When a C atom (in C5HF6O2, which has no bond to the surface; bonded to H and 2 C) of reacted hexafluoroacetylacetone (enol) (split into C5HF6O2 (with no bond to the surface) and H (on O)) on GaN(0001) with 75% OH and 25% H2O on the top-layer Ga sites (coverage 0.95 per nm²) is calculated with r2SCAN ΔSCF on r2SCAN+rVV10 geometries (remark: not checked against measurements; the slab has an unscreened polarization field; the surface is metastable, as it has a lower form; other products may be lower), the C 1s core-level shift (CLS) referenced to C bonded to H and 2 C atoms in gas-phase hexafluoroacetylacetone (Hhfac) is -2.34 eV, the initial-state part of the C 1s shift (relative to C bonded to H and 2 C in gaseous Hhfac) is -1.19 eV and the final-state (screening) part of the C 1s shift (relative to C bonded to H and 2 C in gaseous Hhfac) is -1.15 eV.